{"compound": "K₄Co₇O₁₆", "space_group": "P2₁", "method": "vdW-DF2", "calculated bandgap [eV]": 0.00}
{"compound": "Ga₄B₂N₄AsP", "space_group": "Cm", "method": "LDA", "remark": "doubtful", "electron band mass [mₑ]": 0.22}
{"compound": "UZn2P2O10", "space_group": "C2/m", "method": "HSE06", "V/N [Å³ per atom]": 13.0}
{"compound": "TlPtPO6", "space_group": "P312", "method": "MACE-MPA-0 (machine-learned potential)", "wavenumber of the lowest-lying optical phonon at the Brillouin zone centre (negative if imaginary) [cm⁻¹]": 93.89}
{"compound": "A15 V3Ir", "space_group": "Pm-3n", "system": "+4.5% shear strain between [110] and [001]", "method": "HSE06", "remark": "doubtful", "electronic DOS in a window of about ±0.2 eV centered on the Fermi energy [states/eV per atom]": 0.232}
{"compound": "BaIn₂", "space_group": "P6/mmm", "method": "PBEsol", "remark": "doubtful", "c-axis lattice parameter [Å]": 4.265}
{"compound": "PtIr2Si2", "space_group": "P-3m1", "method": "HSE06", "electronic DOS in a window of about ±0.2 eV centered on the Fermi energy [states/eV per atom]": 0.242}
{"compound": "SrZrP2O8", "space_group": "P-3m1", "method": "LAK", "formation energy [eV per atom]": -3.12}